DFT results

Si(100)-(2×1), with one NH2 and one H on each dimer, and every NH2 on the same side of the row, band of the N-H stretch of NH bonded to Hf and Si (one mode per cell) at the reacting site after the step N-H* + HfCl4 → N-HfCl3* + HCl, 1.2 nm² cell; GGA-PBEsol (remark: not checked against measurements; the product may have lower forms); surface-normal component of the infrared intensity per cell: 0.1 km/mol